Computed values

ScKH2F2 in No. 160; vdW-DF-cx; electron effective mass 7.09 electron masses
ZrNb3Si2C6 in P3m1; PET-OMAD-S (machine-learned potential); formation energy 0.0 eV per atom
PbSi3C2Ge2 in No. 25; PBEsol; density of states within about 0.2 eV of the Fermi level 0.190 states/eV per atom
Pt5TlSi in No. 123, +2.25% biaxial strain in the (001) plane, other dimensions held; PBE; calculated band gap 0.0 eV
Fe3Co2Pt in P4/mmm; PET-OMat-S (machine-learned potential); elastic constant C44 106.2 GPa; Poisson's ratio (Hill average) 0.325; longitudinal speed of sound in a polycrystal 5.170 km/s; transverse speed of sound in a polycrystal 2.634 km/s; elastic Debye temperature 380.6 K
Cu2MnBr6, sheet, +0.75% biaxial strain in its plane; PBE; largest spin moment on one atom 3.370 μB; energy relative to the unstrained cell 0.169 meV/atom; mean in-plane stress, positive in tension 0.137 N/m
CdInS2Br in No. 12, on the lattice of CdBiS2Br; r²SCAN; mean distance to the nearest neighbour 2.597 Å; mean distance from the In site to its 5 nearest neighbours 2.648 Å
rock-salt AlP in No. 225; r²SCAN; density of states at the Fermi level 0.299 states/eV per atom; mean Fermi velocity 6.383 10⁵ m/s; shear modulus (Hill average) 54.75 GPa; Young's modulus (Hill average) 140.9 GPa; energy relative to the wurtzite structure 363.4 meV/atom; Poisson's ratio (Hill average) 0.287